{"compound": "monoclinic GaInO4Zn", "space_group": "P2/m, no. 10", "system": "point defect Ir_Ga, Ga and Zn ordered in rows, charge 0, spin 1, about Cs symmetry, nucleus: Zn with 4 O at 1.96 to 2.00 Å, 3.44 Å from the atom with the most spin, mean of 2 alike", "method": "DD-PBE0 on HSE06 geometries", "eQV_zz/h (⁶⁷Zn) [MHz]": 5.38, "spin-up minus spin-down electron count in the atom's Voronoi cell [electrons]": 0.008}
{"compound": "gas-phase ligand exchange Cu(dmap)2 + SiH(CH3)3 → CuH(dmap) + Si(CH3)3(OCH(CH2N(CH3)2)(CH3))", "system": "dmap: 1-dimethylamino-2-propoxide", "method": "transition-state theory with Eckart tunneling on PW6B95-D3(BJ)//ωB97X-D3(BJ)", "remark": "not checked against measurements", "log10 of the bimolecular rate constant in cm³/(molecule·s) at 100 °C (high-pressure limit)": -21.9, "log10 of the bimolecular rate constant in cm³/(molecule·s) at 200 °C (high-pressure limit)": -20.7, "log10 of the bimolecular rate constant in cm³/(molecule·s) at 300 °C (high-pressure limit)": -19.9, "log10 of the bimolecular rate constant in cm³/(molecule·s) at 400 °C (high-pressure limit)": -19.3}
{"compound": "Si30B8O72 model of borosilicate glass with four B for every 15 Si", "system": "reaction Si-O + H2 → Si-H + H-O of one molecule with one Si-O bond, at one 1.62 Å bond picked for a low transition state, with the attacked Si bonded to 4 O, and the leaving O to 1 B and 1 Si at an angle of 136° to the bond", "method": "r2SCAN+rVV10", "remark": "not checked against measurements; the glass is a bond-switching model", "energy of the molecular precursor state relative to the gas-phase molecule plus the empty glass [eV]": -0.12}
{"compound": "bare TiN(100)", "system": "C atom (in C2H6N; bonded to 3 H and N; C-N 1.46 Å; one of 3 alike) of the adsorbed product of the step Hf(NMe2)3* → Hf(NMe2)2* + NMe2* (earlier: Hf(NMe2)4 dissociates at its bond to NMe2), coverage 0.86 per nm²", "method": "r2SCAN ΔSCF on r2SCAN+rVV10 geometries", "remark": "not checked against measurements; the program warned about the relaxation's electronic state; the product may have lower forms", "core-level C 1s binding-energy shift (relative to C bonded to 3 H and N in gaseous Hf(NMe2)4, a mean over 8 such atoms, after adding the adsorbate-free surface's work function) [eV]": -2.38, "initial-state part of the C 1s shift (relative to C bonded to 3 H and N in gaseous Hf(NMe2)4, a mean over 8 such atoms, after adding the adsorbate-free surface's work function) [eV]": -0.30, "final-state (screening) part of the C 1s shift (relative to C bonded to 3 H and N in gaseous Hf(NMe2)4, a mean over 8 such atoms, after adding the adsorbate-free surface's work function) [eV]": -2.08}
{"compound": "rutile O2Sn", "system": "point defect Tc_Sn, charge 0, spin 3/2, about D2h symmetry, nucleus: Tc with 6 O at 2.02 to 2.03 Å, part of the defect and with the most spin", "method": "r2SCAN on HSE06 geometries", "spin-up minus spin-down electron count in the atom's Voronoi cell [electrons]": 2.383}
{"compound": "5-atom zinc cluster on oxygen-covered Mo(110) (1/2 monolayer, three-fold hollows, 2×1)", "system": "unreacted with the surface", "method": "PBEsol", "remark": "the same calculation in r2SCAN+rVV10 missed its lab check; a larger cell may hold a lower, longer shape; the flat form isn't level", "energy difference between heaped or upright and flat-lying structures (former minus latter) [eV]": 0.30}
{"compound": "diamond cubic Si", "space_group": "Fd-3m", "system": "Au on Si's site next to Ga on Si's site, charge -1, spin 1/2, about Cs symmetry, nucleus: Si with 3 Si at 2.32 to 2.37 Å and 1 Au at 2.39 Å, with the most spin, mean of 2 alike", "method": "PBEsol on HSE06 geometries", "spin-up minus spin-down electron count in the atom's Voronoi cell [electrons]": 0.148}
{"compound": "second intermediate in the aqueous cleavage of the Si-H bond of Si(SiH3)2(OH)-H (a cluster model of silicon) by OH⁻ with N(CH3)4⁺", "system": "3 further explicit waters, etchant at 1 mol/L, its parts already together, associative path; at this point: with the bond broken and a new group on the center", "method": "ωB97M-V/SMD//B3LYP-D4", "net atomic charge of the silicon centre from intrinsic atomic orbitals [e]": 1.06, "net atomic charge of the leaving H from IAO population analysis [e]": -0.50}
{"compound": "F_O defect in a-In-Ga-Zn-O with a cation ratio of In:Ga:Zn = 5:1:3", "system": "at an O site originally bonded to Ga at 1.92 Å, Zn at 2.14 Å, In at 2.26 Å, In at 2.28 Å, Fermi level at the conduction band minimum, against ½F2 and ½O2", "method": "r2SCAN", "remark": "a learned potential made the glass; not checked against measurements; one site in one model", "formation energy in charge state +1 [eV]": -1.12}
{"compound": "reaction Hf(CpH)(NH2)Cl2* → Hf(CpH)Cl2* + NH2* on Hf/N-terminated HfN(100)", "method": "harmonic transition-state theory on RPBE//rev-vdW-DF2", "lg(k_fwd/s⁻¹) at 200 °C": 4.9, "lg(k_fwd/s⁻¹) at 300 °C": 6.3, "lg(k_fwd/s⁻¹) at 400 °C": 7.3, "common logarithm of the rate constant of the back reaction in s⁻¹ per site, at 300 °C and unit coverages": 9.6}
{"compound": "a-InZnO (In:Zn = 1:2)", "system": "Zn atom (neighbours O at 1.93, 1.95 and 1.98 Å; H at 1.87 Å; nearest metal Zn at 2.91 Å; 1.87 Å from the defect) at interstitial H (charge -1; as H on metal; nearest metals Zn at 1.9 Å, In at 1.9 Å, Zn at 1.9 Å, Zn at 3.2 Å and Zn at 3.2 Å)", "method": "HSE06 ΔSCF on r2SCAN geometries", "remark": "not checked against measurements; a learned potential made the glass; usually not the lowest form at this charge; includes a lasting rearrangement of the glass; without the cell's charged background, about 0.2 eV higher per unit of positive charge", "Zn 2p binding energy relative to the average for zinc in the defect-free film [eV]": 0.22}
{"compound": "hexagonal GaN", "space_group": "P6_3mc, no. 186", "system": "(10-10) cleavage through a layer of substitutional Sc on Ga sites, wurtzite structure, 1.51 Sc per nm² or 1 per 4 primitive cells of the plane, neutral cell, cut between atomic planes 1.84 Å apart, with Ga and N outermost on both sides, with Sc on the relaxed surface after cleaving", "method": "r2SCAN", "Sc Bader charge [e]": 1.86, "minimum Sc-N distance [angstrom]": 1.931, "height h_Sc above the highest host surface atom [angstrom]": 0.22}
{"compound": "tetragonal N5Ta4", "space_group": "I4/m, no. 87", "system": "neutral point defect V_Ta, removed Ta referred to the pure element", "method": "PBEsol on rescaled r2SCAN geometries", "remark": "not checked against measurements", "E_form [eV]": 3.01}
{"compound": "SiO2(101) (α-cristobalite, 4.9 single silanols/nm²)", "system": "band of the rock of CH3 bonded to N (mixed with the antisymmetric N-C stretch of CH3 bonded to N; the 3rd highest in wavenumber of 3 such; 6 modes per cell) at the reacting site after the step La-O-H* + Hf(NMe2)4 → La-O-Hf(NMe2)3* + HNMe2 (earlier: LaCp3 binds at O-H and loses Cp as CpH, then H2O replaces the grafted group's Cp with OH, releasing CpH (twice)), 1.6 nm² cell", "method": "r2SCAN+rVV10", "remark": "not checked against measurements; other bonds also changed, which the equation doesn't show; the product may have lower forms", "surface-normal component of the infrared intensity per cell [km/mol]": 13}
{"compound": "the reaction TiI4* → TiI3* + I* on Al-terminated γ-TiAl(110) precovered with 8.8 CH3 per nm²", "system": "1.37 nm² cell", "method": "harmonic transition-state theory on rev-vdW-DF2", "remark": "this method missed its lab check on clean surfaces' barriers; the surface itself rearranges; the layer rearranges into a lower form than its reference; the layer has a lower arrangement that the search missed; counts from the reactant's rearranged layer; the search may have missed a lower arrangement of the layer; may include a further rebuilding of the surface; the layer is metastable; may be too fast, as any rise to the separated fragments isn't counted; DFT didn't follow the whole path", "lg(k_fwd/s⁻¹) at 200 °C": 7.0, "lg(k_fwd/s⁻¹) at 300 °C": 7.9, "lg(k_fwd/s⁻¹) at 400 °C": 8.5}
{"compound": "the reaction AlF2* → AlF* + F* on Pt(111)", "method": "harmonic transition-state theory on optB88-vdW//rev-vdW-DF2", "remark": "the same calculation in rev-vdW-DF2 missed its lab check on barriers", "lg(k_fwd/s⁻¹) at 200 °C": -5.7, "lg(k_fwd/s⁻¹) at 300 °C": -2.6, "lg(k_fwd/s⁻¹) at 400 °C": -0.4, "common logarithm of the rate constant of the back reaction in s⁻¹ per site, at 300 °C and unit coverages": 10.9}
{"compound": "gas-phase dissociation SnMe3(NiPr2)⁺ → SnMe3⁺ + NiPr2", "method": "ωB97M-V//ωB97X-D3(BJ)", "remark": "not checked against measurements", "fragmentation energy at 0 K [eV]": 2.22}
{"compound": "bare (-111) surface of monoclinic HfO2", "system": "surface Hf atom (bonded to 6 O, and to O of the adsorbate; 1.3 Å below the adsorbate-free surface's top heavy atom) beside intact adsorbed AlMe2(OiPr), coverage 0.76 per nm²", "method": "PBEsol ΔSCF on r2SCAN+rVV10 geometries", "remark": "its lab check passed, but had no case like this; its calibration, in a metal, may not carry over; less sure for a transition metal in a compound", "EB(Hf 4f7/2) (adsorbate-free surface E_vac = 0, calibrated to one experimental line) [eV]": 21.28}
{"compound": "a-InGaZnO (In:Ga:Zn = 3:1:2)", "system": "O atom (neighbours Ga at 1.98 Å (which has 4 O), Zn at 2.11 Å (4 O), In at 2.12 Å (5 O), Ga at 2.22 Å (5 O); 2.39 Å from the defect) at an O vacancy (charge 0; the missing O was bonded to 3 In and 1 Ga; nearest metals In at 1.5 Å, Ga at 1.8 Å, In at 2.3 Å, In at 2.4 Å and Zn at 3.0 Å)", "method": "r2SCAN with half a core hole", "remark": "such values missed their lab check; a learned potential made the glass; it may ionize in a larger cell", "chemical shift of the O K absorption edge onset vs. the same atom with the defect absent [eV]": -1.00, "E_centroid(with defect) − E_centroid(without defect) for the same atom's O K-edge absorption [eV]": -0.43}
{"compound": "a-InGaO (In:Ga = 1:1)", "system": "O atom (bonded to 4 Ga; to 3 Ga without the defect; 2.28 Å from the defect) at an O vacancy holding two H (charge +2; as one H on metal and a hydroxyl; the missing O was bonded to 3 Ga; nearest metals Ga at 1.9 Å, Ga at 2.0 Å, Ga at 2.4 Å, In at 3.3 Å and Ga at 3.3 Å)", "method": "r2SCAN", "remark": "such values missed their lab check; a learned potential made the glass", "¹⁷O C_Q [MHz]": 2.70, "electric field gradient asymmetry parameter": 0.43}
{"compound": "tetragonal O3SrTi", "space_group": "I4/mcm, no. 140", "system": "point defect Tc_Ti, net spin 0 μB at charge +3 and 1 μB at charge +2", "method": "HSE06", "remark": "depends on the cell's size; may include a distortion of the host itself", "(2+/3+) charge transition level above the VBM [eV]": 1.17, "(2+/3+) charge transition level below the CBM [eV]": 2.18}
{"compound": "Ir(MeCp)(cod) adsorbed on Ir(111) precovered with 3.7 NH per nm²", "system": "1.61 nm² cell, cod: 1,5-cyclooctadiene", "method": "rev-vdW-DF2", "remark": "this method missed its lab check on clean surfaces; the layer has a lower arrangement that the search missed; the search may have missed a lower arrangement of the layer", "chemisorption or physisorption energy (negative if bound) [eV]": -1.07}
{"compound": "solid Y(C13H28N3)3 (C13H28N3 has SMILES CC(C)N=C([N-]C(C)C)N(C(C)C)C(C)C)", "system": "molecular crystal, space group P21/c, 4 formula units per primitive cell, hypothetical packing copied from the Ce analogue", "method": "PBE0-D4//rev-vdW-DF2", "remark": "the same calculation in rev-vdW-DF2 missed its lab check on differences between like compounds", "energy of sublimation in the static-lattice approximation [kJ mol⁻¹]": 141.3, "ΔH_sub(298 K) estimated as ΔE_static − 2RT [kJ mol⁻¹]": 136.3, "van der Waals (D4) contribution to the static-lattice sublimation energy [kJ mol⁻¹]": 179.7}
{"compound": "θ-Al2O3", "space_group": "C2/m, no. 12", "system": "point defect F_O, on the O site with 3 Al neighbours at a mean 1.79 Å, net spin 1 μB at charge 0 and 0 μB at charge -1, in a metastable form at charge -1", "method": "HSE06 + one-dimensional multiphonon theory", "remark": "one charge is never the lowest (negative U); such values missed their lab check badly, and real capture can be far faster", "electron trapping cross-section at 300 K, direct multiphonon mechanism, trap charge 0 before capture [cm²]": 1.6e-15, "electron trapping cross-section at 150 K, direct multiphonon mechanism, trap charge 0 before capture [cm²]": 4.3e-16, "electron trapping cross-section at 450 K, direct multiphonon mechanism, trap charge 0 before capture [cm²]": 3.8e-15, "nonradiative electron capture coefficient at 300 K, direct multiphonon emission, for a center initially in charge state 0 [cm³/s]": 3e-08, "local Arrhenius activation energy of the electron-capture cross-section σn at about 300 K, trap charge 0 before capture [eV]": 0.06}